Task: estimate the DFT (r2SCAN) result for a Hf9Mg6N16(24-1) slab [P2].
Answer: surface energy 1.37 J/m²